Calculated properties

BaFe2S4 [I422] / r2SCAN linear response / spin-wave bandwidth (linear response) 225 meV / paramagnetic Curie temperature θ_p from linear-response theory -2042 K / spin-wave velocity (linear response) 100.9 km/s